compound	space group	functional	remark	result	observed
Sr2RuCdO6	C2/m	BLYP+U	-	magnetic moment 0.20 Bohr magnetons per atom	-
Pt3Ag2	C2/m, monoclinic	HSE06	-	calculated electronic band gap 0.00 eV	-
CaMg2WO6	R3	r2SCAN+D3(BJ)	-	highest Γ-point phonon frequency of the simulation cell 802.6 1/cm	-
Ti2Nb2Ru	R-3m, rhombohedral	HSE06	-	lowest optical phonon frequency at Γ (imaginary shown as negative) 162.0 1/cm	-
InAl3N3As	R3m	r²SCAN	-	lowest optical phonon frequency at Γ (imaginary shown as negative) 81.18 1/cm	-
Al2Ga2N3P	Cm, monoclinic	PBEsol	-	mean atomic volume 12.9 Å3/atom	-
ZrSe2S6	C2/m, monoclinic	r2SCAN+D3(BJ)	-	mean distance between the selenium site and the 6 closest atoms 2.512 Å	-
Ta2WNbC2	Pm, monoclinic	PBEsol	-	mean atomic volume 13.3 Å3/atom	-
HfPt2Cu	I4/mmm, tetragonal	r²SCAN	-	phonon resistivity ρph perpendicular to c at T = 300 K 14.49 μΩ·cm; ρph(300 K) along c 5.608 μΩ·cm; λ 0.194; average distance an electron travels between collisions at 300 K 15.01 nm	-
PdFe8	I4/mmm, tetragonal	PET-OMat-S (machine-learned potential)	-	C44 95.91 GPa; Poisson's ratio (Voigt–Reuss–Hill average) 0.307; longitudinal acoustic velocity (polycrystalline average) 5.381 km s⁻¹; transverse wave speed cT in a polycrystalline solid 2.841 km s⁻¹; elastic-constant Debye temperature TD 411.2 K	-
Ba2Zn2O2SeTe	P3m1, trigonal	SOGGA	-	hole eff. mass (directional harmonic avg.) 0.316 m₀	-
CaSeO4	Pmn21, orthorhombic	LDA	doubtful: it includes the strain energy of another functional's geometry	formation energy from the elements -1.96 eV/atom	CaSeO4 (phase not stated): formation enthalpy = -1120 kJ/mol